DFT results

La5Ru2Bi (I4/mcm), (101) surface | r²SCAN (remark: perhaps lowered by a distortion) | surface energy 0.68 J/m2
(001)-oriented Nb4V3Mn11 surface (P4/mmm) | r²SCAN | surface energy 2.18 J/m2
(001)-oriented Ti6Ge5 surface (Ibam) | r²SCAN | surface energy 1.69 J/m2
Mn3Fe (R-3m), (01-18) surface | r²SCAN | surface energy 2.23 J/m2
Sc12Co7B16 (P6/mmm), (0001) surface | r²SCAN | surface energy 1.87 J/m2
(11-20)-oriented Ac3BiS3 surface (R3c) | r2SCAN+rVV10 | surface energy 0.95 J/m2
La3Co8Tl2 (P-3m1), (0001) surface, another cut | r²SCAN | surface energy 0.64 J/m2
LiCd2AlTe4 (I-4), (102) surface | r²SCAN | surface energy 0.33 J/m2
(011)-oriented Nb5V2N8 surface (Cmcm) | r²SCAN | surface energy 2.26 J/m2
Ba5Sb4 (Cmce), (100) surface | r2SCAN+rVV10 | surface energy 0.64 J/m2
VCoAl2 (P4/mmm), (102) surface | r²SCAN | surface energy 1.91 J/m2
(11-20)-oriented CaMnBeAs2 surface (P3m1) | r²SCAN | surface energy 0.78 J/m2